Calculated properties

r2SCAN+D3(BJ) run on cubic ZrO₂ finished: static dielectric constant = 37.8; vs experiment: static permittivity = 29.3 (cubic)
r2SCAN+D3(BJ)-ATM run on ilmenite-type ZnTiO₃, +1.5% uniaxial strain along [0001] finished: static dielectric constant = 24.2; vs experiment: unstrained ZnTiO3 (R-3): static permittivity = 19 (microwave dielectric resonator)
r2SCAN+D3(BJ)-ATM run on trigonal Mg₂SiO₄ in P3̄m1, #164 finished: static dielectric constant = 7.3; vs experiment: Mg2SiO4 (forsterite, Pnma): static permittivity = 6.3 (commercial microwave dielectric ceramic)
GGA-PBEsol run on trigonal KAgPtF₆ in P312, #149, on the lattice of RbAgPtF6 finished: static dielectric constant = 6.4
r²SCAN run on monoclinic Ga₂STe₂ in Cc, #9 finished: static dielectric constant = 11.2
GGA-PBEsol run on cubic Ba₄PoTe₃ in Pm3̄m, #221, +2.4% biaxial strain in the (001) plane finished: static dielectric constant = 14.4
r2SCAN+D3(BJ) run on cubic Ca₂AlTaO₆ in Fm3̄m, #225 finished: static dielectric constant = 88.0; vs experiment: Ca(Al0.5Ta0.5)O3 (alloy, perovskite, P21/c): static permittivity = 20 (ceramic, microwave frequency)
r2SCAN+D3(BJ) run on chalcopyrite AgAlS₂ in I4̄2d, #122, at 1.5 GPa finished: static dielectric constant = 7.4
r²SCAN run on AgSc2AsSe2 in I-4m2, +1% uniaxial strain along [100] finished: static dielectric constant = 10.0
N12 run on tetragonal Na₂CdSiSe₄ in I4̄2m, #121 finished: static dielectric constant = 13.6
GGA-PBEsol run on orthorhombic BeZnTe₂ in Pmc2₁, #26 finished: static dielectric constant = 9.8
GGA-PBEsol run on monoclinic LuFCl₂ in C2/c, #15, at 4 GPa finished: static dielectric constant = 9.9
r²SCAN run on monoclinic MgGa₄O₇ in C2/c, #15, at 6 GPa finished: static dielectric constant = 19.1
GGA-PBEsol run on monoclinic CuAl₂Se₃Br in Cm, #8 (remark: doubtful) finished: static dielectric constant = 8.3
r2SCAN+D4 run on hexagonal Cs₃AgO in P6₃/mmc, #194 finished: static dielectric constant = 9.8
r²SCAN run on orthorhombic BaSrO₄ in Cmmm, #65 (remark: doubtful: two programs disagree under PBEsol) finished: static dielectric constant = 18.5
GGA-PBEsol run on monoclinic YAgS₂ in P2/m, #10 finished: static dielectric constant = 14.7
GGA-PBEsol run on monoclinic Mg₂ZnCdTe₄ in Pm, #6, -1.2% biaxial strain in the (001) plane finished: static dielectric constant = 9.4
r2SCAN+D3(BJ) run on LiBiOSe in P4/nmm, -0.75% biaxial strain in the (001) plane finished: static dielectric constant = 66.1
r²SCAN run on tetragonal K₂SrTa₂O₇ in I4/mmm, #139, at 12 GPa (remark: doubtful: two programs disagree under PBEsol) finished: static dielectric constant = 26.2
GGA-PBEsol run on orthorhombic CdZn₇Se₂Te₆ in Pmm2, #25 (remark: doubtful) finished: static dielectric constant = 11.6
GGA-PBEsol run on InAl3As2Sb2 in Cm (remark: doubtful) finished: static dielectric constant = 14.0
GGA-PBEsol run on monoclinic Bi₂TaNbO₈ in P2, #3 finished: static dielectric constant = 46.3
r²SCAN run on rhombohedral Na₃MoO₃F₃ in R3, #146 finished: static dielectric constant = 6.0
GGA-PBEsol run on triclinic Na₂InLaIBr₅ in P1, #1 finished: static dielectric constant = 9.8
r²SCAN run on rhombohedral Mg₃CdTe₃S in R3m, #160 finished: static dielectric constant = 8.0
r²SCAN run on hexagonal CsAcSe₂ in P6₃/mmc, #194, on the lattice of CsAcS2 finished: static dielectric constant = 9.6
GGA-PBEsol run on tetragonal MgLa₂SiO₆ in I4/m, #87, +2.4% biaxial strain in the (001) plane, other dimensions held finished: static dielectric constant = 32.4
r2SCAN+D3(BJ) run on monoclinic NaHTe in P2₁/m, #11 finished: static dielectric constant = 8.5
r²SCAN run on Ba3La3YO9 in R3 finished: static dielectric constant = 27.0
GGA-PBEsol run on MgSiF6 in R-3 finished: static dielectric constant = 4.6
GGA-PBEsol run on monoclinic wolframite ScNbO₄, -1% uniaxial strain along [001] finished: static dielectric constant = 25.9